Simulation summary

Formula; System; Functional; Remark; Result
grain-boundary diffusion of F along the (10-11)[1-210] symmetric tilt boundary of hcp Ru; -; RPBE; the same calculation in r2SCAN missed its lab check; "Ea along [1-210], with any defect formation energy included 1.27 eV; Ea along [10-1-2], with any defect formation energy included 2.47 eV; change in diffusion activation energy from bulk to boundary (direction of lowest activation energy) -0.68 eV; Ea,gb(min) − Ea,bulk + ΔE_seg -1.38 eV"
surface reaction RhH(CO)4_ads → RhH(CO)3_ads + CO_ads on Rh(111) with a H precoverage of 9.9 × 10¹⁴ atoms/cm²; 1.01 nm² cell; harmonic transition-state theory on RPBE//rev-vdW-DF2; may be too fast, as any rise to the separated fragments isn't counted; log10 γ (reaction probability per gas-phase collision with the surface, no blocking by the layer, 300 °C) 0.0
θ-Al2O3; Hf–vacancy defect pair (Hf_Al–Va_Al), charge +1, spin 3/2, on the Al site with 4 O at a mean 1.77 Å and the Al site with 4 O at a mean 1.77 Å, about Cs symmetry, nucleus: O with 1 Al at 1.81 Å and 1 Hf at 1.98 Å, 2.92 Å from the atom with the most spin; DD-PBE0 on HSE06 geometries; the ground state is unsure; "isotropic hyperfine parameter a for ¹⁷O -24.8 MHz; ¹⁷O anisotropic HFCC A_aniso (A∥ = A_iso + 2A_aniso) -38.9 MHz; quadrupolar coupling constant χ of oxygen-17 -14.0 MHz; site spin magnetisation (Voronoi-cell integration) 0.761 electrons"
aqueous [Ce(H3SiO4)2(H2O)6]²⁺ ion; "dodecahedral, singlet, ligand bound by 2 O, protonated at O ×6; ligand, in any protonation state: silicate"; ωB97M-V/SMD//B3LYP-D4 with no outer waters; -; "HOMO eigenvalue -11.295 eV; LUMO level (possibly a diffuse orbital) -1.989 eV; implicit solvation energy -1049.4 kJ mol⁻¹; dipole moment in the center-of-mass frame 30.29 D"